Simulation summary

substitutional Nb impurity at a lattice site 1.8 Å beneath the (100) surface of Cu
functional: BEEF-vdW on rescaled rev-vdW-DF2 geometries
remark: the same calculation in rev-vdW-DF2 missed its lab check on pure metals
formation energy of substitutional Nb on the Cu site (referenced to the elemental solids): 1.10 eV
ΔE_seg (this site minus the equivalent site at 5.4 Å depth): -0.04 eV

substitutional I impurity at a lattice site 2.3 Å beneath the (10-11) surface of Ru
functional: RPBE on rescaled rev-vdW-DF2 geometries
remark: the same calculation in rev-vdW-DF2 missed its lab check on pure metals
substitution energy of I for Ru (I referenced to gas-phase HI minus ½ H2, Ru to solid Ru): 4.36 eV
ΔE_seg (this site minus the equivalent site at 4.4 Å depth): 0.26 eV

H in place of one Mo atom 2.3 Å below the Mo/Si-terminated tetragonal MoSi2(110) surface, H sits at the side of the vacancy, whose formation is included
functional: BEEF-vdW on rescaled rev-vdW-DF2 geometries
remark: the same calculation in rev-vdW-DF2 missed its lab check on pure metals
substitutional energy of H in place of Mo (H from ½ H2 gas, Mo to bulk Mo): 4.22 eV
ΔE_seg (this site minus the equivalent site at 4.6 Å depth): -0.32 eV

Ga substituted for one Ta atom 3.3 Å beneath the N-terminated (10-11) surface of ε-TaN
functional: RPBE on rescaled rev-vdW-DF2 geometries
remark: the same calculation in rev-vdW-DF2 missed its lab check on pure metals
ΔE for host + GaH3(g) → host with Ga in place of one Ta + 3/2 H2(g) + Ta(s): 2.14 eV

one S_Ti substitutional defect at 0.2 Å depth under the TiN(100) surface, optimized geometry has S off its nominal site
functional: rev-vdW-DF2
remark: this method missed its lab check on pure metals; run without spin, though it may be magnetic; metastable, as the impurity lies over 1 eV lower away from the site
E_f(S_Ti) referenced to H2S(g) − H2(g) and solid Ti: 4.75 eV
ΔE_seg (this site minus the equivalent site at 4.2 Å depth): -2.87 eV

one As atom filling a single Al vacancy in the top atomic layer of the Al-terminated (100) facet of NiAl
functional: rev-vdW-DF2
remark: this method missed its lab check on pure metals; the clean slab may be magnetic; metastable, as the impurity lies lower away from the site
ΔE for host + AsH3(g) → host with As in place of one Al + 3/2 H2(g) + Al(s): -0.88 eV

substitutional Ge at the Ti site 5.1 Å below the Si/Ti-terminated TiSi(210) surface, a > c > b
functional: r2SCAN+rVV10 on rescaled rev-vdW-DF2 geometries
remark: the same calculation in rev-vdW-DF2 missed its lab check on pure metals
formation energy of substitutional Ge on the Ti site (referenced to the elemental solids): 4.55 eV

Ta in place of one Si atom in the top plane of the Si-terminated ZrSi2(021) surface, axes c < a < b
functional: BEEF-vdW on rescaled rev-vdW-DF2 geometries
remark: the same calculation in rev-vdW-DF2 missed its lab check on pure metals
formation energy of substitutional Ta on the Si site (referenced to the elemental solids): 2.80 eV
ΔE_seg (this site minus the equivalent site at 5.6 Å depth): 0.89 eV

As in place of one Ti atom 4.5 Å below the Si-terminated C49-TiSi2(021) surface, axes a < c < b, As relaxes off the site
functional: rev-vdW-DF2
remark: this method missed its lab check on pure metals; the real surface would probably be partly covered by its own adatoms; metastable, as a structure with a displaced host atom lies lower
ΔE for host + AsH3(g) → host with As in place of one Ti + 3/2 H2(g) + Ti(s): 3.55 eV

Sb_Si defect 2.1 Å beneath the Sc-terminated (010) surface of ScSi, c < a < b setting
functional: RPBE on rescaled rev-vdW-DF2 geometries
remark: the same calculation in rev-vdW-DF2 missed its lab check on pure metals
ΔE for host + SbH3(g) → host with Sb in place of one Si + 3/2 H2(g) + Si(s): -0.23 eV

Ni in place of one Ti atom 4.5 Å below the Ti(0001) surface
functional: RPBE on rescaled rev-vdW-DF2 geometries
remark: the same calculation in rev-vdW-DF2 missed its lab check on pure metals; magnetic, but relaxed without spin
substitution energy E_sub (Ni from FM bulk Ni, Ti to bulk Ti): -0.16 eV

Sc_Al in RhAl(110) (Al/Rh-terminated, site depth 4.3 Å)
functional: BEEF-vdW on rescaled rev-vdW-DF2 geometries
remark: the same calculation in rev-vdW-DF2 missed its lab check on pure metals
formation energy of substitutional Sc on the Al site (referenced to the elemental solids): 0.12 eV

Pd in place of one W atom 3.1 Å below the Si-terminated tetragonal WSi2(112) surface
functional: rev-vdW-DF2
remark: this method missed its lab check on pure metals
formation energy of substitutional Pd on the W site (referenced to the elemental solids): 0.68 eV
ΔE_seg (this site minus the equivalent site at 5.1 Å depth): -0.51 eV

substitutional In on the Ta site in amorphous Ru37Ta37N26, averaged over sites
functional: r2SCAN
remark: not checked against measurements; a learned potential made the glass; only 2 sites gave a value
substitution energy with bulk In and bulk Ta as reference states: 2.64 eV

substitutional Ru at the Si site 5.0 Å below the Ni/Si-terminated NiSi(010) surface, cell edges b₀ < a₀ < c₀
functional: r2SCAN+rVV10 on rescaled rev-vdW-DF2 geometries
remark: the same calculation in rev-vdW-DF2 missed its lab check on pure metals
formation energy of substitutional Ru on the Si site (referenced to the elemental solids): 2.86 eV

substitutional B on the W site in amorphous Ru46W28N26, averaged over sites
functional: r2SCAN
remark: not checked against measurements; a learned potential made the glass; only 2 sites gave a value
substitution energy with bulk B and bulk W as reference states: 1.27 eV

substitutional In on the Ta site in amorphous Ta75Si25, averaged over sites
functional: r2SCAN
remark: not checked against measurements; a learned potential made the glass
substitution energy with bulk In and bulk Ta as reference states: 1.29 eV

single Sc-for-W substitution in the uppermost atomic plane of W(110)
functional: RPBE on rescaled rev-vdW-DF2 geometries
remark: the same calculation in rev-vdW-DF2 missed its lab check on pure metals
formation energy of substitutional Sc on the W site (referenced to the elemental solids): -0.91 eV
ΔE_seg (this site minus the equivalent site at 4.4 Å depth): -1.10 eV

Be on Pd's site in amorphous Pd80Si20, mean over sites
functional: r2SCAN
remark: not checked against measurements; a learned potential made the glass
substitution energy with bulk Be and bulk Pd as reference states: 0.09 eV

substitutional Sb on the Mo site in amorphous Mo2C, averaged over sites
functional: RPBE on r2SCAN geometries
remark: not checked against measurements; a learned potential made the glass
substitution energy with bulk Sb and bulk Mo as reference states: 1.55 eV

Pd substituting for one Mo atom 2.3 Å beneath the stepped Mo(321) surface
functional: RPBE on rescaled rev-vdW-DF2 geometries
remark: the same calculation in rev-vdW-DF2 missed its lab check on pure metals
formation energy of substitutional Pd on the Mo site (referenced to the elemental solids): 1.19 eV
ΔE_seg (this site minus the equivalent site at 4.0 Å depth): 0.35 eV

single Sc-for-Pd substitution in the uppermost atomic plane of Pd(100)
functional: RPBE on rescaled rev-vdW-DF2 geometries
remark: the same calculation in rev-vdW-DF2 missed its lab check on pure metals
formation energy of substitutional Sc on the Pd site (referenced to the elemental solids): -3.15 eV
ΔE_seg (this site minus the equivalent site at 3.9 Å depth): 0.46 eV